Calculated properties

Task: estimate the revTPSS result for NiPt₂Pd₃Si₃ in Pm, no. 6 (remark: doubtful: it includes the strain energy of another functional's geometry).
Answer: energy of formation -0.73 eV per atom

Task: estimate the GGA-PBE result for TiNbP2 in Imm2.
Answer: bulk modulus 160 GPa